Simulation summary

Within DFT-PBEsol, a (110)-oriented film of PbO₂ (thickness t ≈ 9 Å) is found to have an E_vac − E_CBM of 6.49 eV.